Formula  Space group  Method  Remark  ΔE relative to the P4/mmm ordered structure (11% unlike pairs) [meV per atom]
tetragonal CoNiGa2  P4mm, no. 99  vdW-DF  doubtful: it includes the strain energy of another functional's geometry  8.982